First-principles data

With r2SCAN, we obtain for the Σ3 (11-1)/(-1-15)[1-10] asymmetric tilt grain boundary in L12 Al3Sc (remark: not checked against measurements) a work of separation into two free surfaces of 2.03 J m-2.
Calculations on the Σ15 (5-12)[11-2] symmetric tilt grain boundary in fcc Al with r2SCAN (remark: not checked against measurements) yield a work of separation into two free surfaces of 1.64 J m-2.
Calculations on (11-23)[1-100] symmetric tilt grain boundary in hcp Ru with r2SCAN (remark: not checked against measurements) yield a work of separation into two free surfaces of 5.13 J m-2.
With RPBE, we obtain for the Σ9 (114)[1-10] symmetric tilt grain boundary in CsCl-type RhAl (remark: not checked against measurements) a work of separation into two free surfaces of 3.06 J m-2.
With PBEsol, we obtain for the C54 TiSi₂(001)/N/C54 TiSi₂(001) stack with an interfacial N coverage of 3.4 atoms/nm² (stack given bottom-up, no twist between close-packed rows, shortest axis a, longest axis c) (remark: the same calculation in r2SCAN missed its lab check; an idealized interface) an interface-stack work of separation, weakest plane of 3.15 J m-2.
Calculations on the [1-10](114) symmetrical tilt boundary in β-tin with RPBE (remark: not checked against measurements; a lower structure may exist; may depend on the cell's size) yield a work of separation into two free surfaces of 0.42 J m-2.
With r2SCAN, we obtain for the Σ9 (114)[1-10] symmetric tilt grain boundary in rock-salt ZrN (remark: not checked against measurements) a work of separation into two free surfaces of 2.00 J m-2.
With RPBE, we obtain for the bcc Mo(110) / 44.5 O atoms per nm² / bcc Mo(110) junction (listed from the bottom up, close-packed rows parallel) (remark: the same calculation in r2SCAN missed its lab check; an idealized interface; the parted faces rebuild; a small or negative work is unsure; a lower structure may exist) an interface-stack work of separation, weakest plane of -0.04 J m-2.
With r2SCAN, we obtain for the Σ3 (55-7)/(-1-13)[1-10] asymmetric tilt grain boundary in fcc Rh (remark: not checked against measurements) a work of separation into two free surfaces of 3.95 J m-2.
Calculations on the (21-31) twin boundary in hcp Os with RPBE (remark: not checked against measurements) yield a work of separation into two free surfaces of 5.19 J m-2.
With r2SCAN, we obtain for the Σ99 (557)[1-10] symmetric tilt grain boundary in rock-salt MgO (remark: not checked against measurements) a work of separation into two free surfaces of 3.15 J m-2.
With PBEsol, we obtain for (10-15)[1-210] symmetric tilt grain boundary in hcp Zr (remark: not checked against measurements; the work of separation may be too high; may not be converged; may depend on the cell's size) a work of separation into two free surfaces of 3.12 J m-2.
Calculations on the Σ29 (520)[001] symmetric tilt grain boundary in rock-salt TiN with r2SCAN (remark: not checked against measurements) yield a work of separation into two free surfaces of 2.27 J m-2.
Calculations on the Σ43 (556)[1-10] symmetric tilt grain boundary in bcc Nb with PBEsol (remark: not checked against measurements; a lower structure may exist) yield a work of separation into two free surfaces of 3.93 J m-2.
With RPBE, we obtain for the MnP-type NiSi(010)–F–MnP-type NiSi(010) junction with 3.5 F atoms per nm² (layers listed bottom to top, close-packed directions aligned) (remark: the same calculation in r2SCAN missed its lab check; an idealized interface; the parted faces rebuild) an interface-stack work of separation, weakest plane of 1.60 J m-2.
With RPBE, we obtain for the Σ15 (5-12)[11-2] symmetric tilt grain boundary in fluorite CoSi2 (remark: not checked against measurements; may include another fault beside the boundary; a lower structure may exist) a work of separation into two free surfaces of 2.23 J m-2.